First-principles data

PBEsol on r2SCAN+rVV10 geometries predicts that a (111)-oriented SrTiO₃/SrHfO₃ perovskite superlattice (alternating 1 and 3 cation layers, zero stress, space group P21/c, pseudocubic axes with a ≤ b ≤ c) (remark: this method missed its lab check) has an optical permittivity along a of 4.82, an optical permittivity along b of 4.82 and an optical permittivity along c of 4.82.
GGA-PBEsol predicts that rutile TiO₂ with 2 Ti replaced by Al and 1 oxygen vacancy in a supercell of 8 formula units (lowest arrangement found, (100) film at 0% biaxial strain, space group Cm, the ideal rutile cell's axes) (remark: the same calculation in PBEsol on the r2SCAN+rVV10 structure missed its lab check) has an optical permittivity along a of 5.50, an optical permittivity along b of 5.51 and an optical permittivity along c of 6.46.
GGA-PBEsol predicts that rutile TiO2 with 2 Y for Ti and 1 O vacancy in 8 formula units (lowest arrangement found, (110) film clamped to the lattice of SnO2, space group Imm2, the ideal rutile cell's axes a ≤ b) (remark: the same calculation in PBEsol on the r2SCAN+rVV10 structure missed its lab check; for one orientation of the dopants) has an optical permittivity along a of 5.40, an optical permittivity along b of 5.40 and an optical permittivity along c of 5.96.
PBEsol on r2SCAN+rVV10 geometries predicts that rutile TiO₂–SiO₂ with (100) superlattice ordering (2 and 1 cation planes in turn, stress-free, space group Pnnm, the ideal rutile cell's axes) (remark: this method missed its lab check) has an optical permittivity along a of 5.64, an optical permittivity along b of 5.58 and an optical permittivity along c of 7.35.
DFT-LDA predicts that TiO₂ in the rutile structure (I-4 phase, (001) film at 25% of the coherency strain on WO₂, ideal rutile frame with a ≤ b) (remark: the same calculation in PBEsol on the r2SCAN+rVV10 structure missed its lab check; its symmetry isn't settled) has an optical permittivity along a of 7.15, an optical permittivity along b of 7.15 and an optical permittivity along c of 8.89.
DFT-LDA gives rutile TiO2 with 2 Sc for Ti and 1 W for Ti in 8 formula units (lowest arrangement found, stress-free, space group Imm2, the ideal rutile cell's axes a ≤ b) (remark: the same calculation in PBEsol on the r2SCAN+rVV10 structure missed its lab check) an optical permittivity along a of 6.46, an optical permittivity along b of 6.46 and an optical permittivity along c of 7.37.
DFT-LDA gives B1 MgO with 1 substitutional Be on the Mg sublattice per 16-formula-unit supercell (coherent (001) layer, biaxial misfit strain u_m = -1%, Cm phase, pseudo-cubic axes ordered a ≤ b) (remark: the same calculation in PBEsol on the r2SCAN+rVV10 structure missed its lab check) an optical permittivity along a of 3.11, an optical permittivity along b of 3.11 and an optical permittivity along c of 3.14.
GGA-PBEsol predicts that rutile TiO₂–SiO₂ with (001) superlattice ordering (period of 3 + 1 cation planes, relaxed to zero stress, Amm2 symmetry, axes referred to ideal rutile with a ≤ b) (remark: the same calculation in PBEsol on the r2SCAN+rVV10 structure missed its lab check) has an optical permittivity along a of 6.12, an optical permittivity along b of 6.12 and an optical permittivity along c of 7.42.
PBEsol on r2SCAN+rVV10 geometries gives perovskite SrTiO3 with 4 Ba for Sr in 8 formula units (one quasi-random cell, (001) film at 0% biaxial strain, space group Cc, pseudocubic axes a ≤ b) (remark: this method missed its lab check; for one orientation of the dopants) an optical permittivity along a of 6.12, an optical permittivity along b of 6.12 and an optical permittivity along c of 6.13.
GGA-PBEsol gives anatase TiO2 with 1 C for Ti in 8 formula units (stress-free, space group P1, the ideal anatase cell's axes a ≤ b) (remark: the same calculation in PBEsol on the r2SCAN+rVV10 structure missed its lab check) an optical permittivity along a of 6.10, an optical permittivity along b of 5.51 and an optical permittivity along c of 5.48.
DFT-LDA predicts that rutile TiO₂ with 1 Ti replaced by Mg and 1 oxygen vacancy in a supercell of 8 formula units (epitaxial (110) film at a biaxial strain of 0%, most stable of the arrangements tested, Cm phase, in the ideal rutile frame with a ≤ b) (remark: the same calculation in PBEsol on the r2SCAN+rVV10 structure missed its lab check; for one orientation of the dopants) has an optical permittivity along a of 6.10, an optical permittivity along b of 6.10 and an optical permittivity along c of 6.91.
GGA-PBEsol gives TiO₂ in the rutile structure ((101) thin film with in-plane lattice fixed to that of IrO₂, P21/c structure, axes as in undistorted rutile) (remark: the same calculation in PBEsol on the r2SCAN+rVV10 structure missed its lab check) an optical permittivity along a of 7.56, an optical permittivity along b of 7.29 and an optical permittivity along c of 8.80.
GGA-PBEsol predicts that rutile TiO₂ with 2 Ti replaced by Sc and 1 oxygen vacancy in a supercell of 8 formula units (most stable configuration found, (110)-oriented film, 0% in-plane biaxial strain, Imm2 symmetry, axes of the ideal rutile cell (a ≤ b)) (remark: the same calculation in PBEsol on the r2SCAN+rVV10 structure missed its lab check; for one orientation of the dopants) has an optical permittivity along a of 5.72, an optical permittivity along b of 5.72 and an optical permittivity along c of 6.42.
DFT-LDA gives LaAlO₃ (perovskite) (pseudomorphic (001) layer, equibiaxial strain -2%, crystal symmetry I4/mcm, pseudocubic axis convention a ≤ b) (remark: the same calculation in PBEsol on the r2SCAN+rVV10 structure missed its lab check) an optical permittivity along a of 4.70, an optical permittivity along b of 4.70 and an optical permittivity along c of 4.88.
DFT-LDA gives anatase TiO₂:Ge (5 Ge_Ti per 8 f.u.) (one quasirandom arrangement, vanishing stress tensor, sp. gr. P2, ideal anatase crystal axes labeled so that a ≤ b) (remark: the same calculation in PBEsol on the r2SCAN+rVV10 structure missed its lab check) an optical permittivity along a of 4.86, an optical permittivity along b of 4.86 and an optical permittivity along c of 4.95.
DFT-LDA predicts that AgTaO₃ (perovskite) (fully optimized at 0 GPa, space group R-3c, pseudocubic axes chosen so that a ≤ b ≤ c) (remark: the same calculation in PBEsol on the r2SCAN+rVV10 structure missed its lab check) has an optical permittivity along a of 7.07, an optical permittivity along b of 7.07 and an optical permittivity along c of 7.13.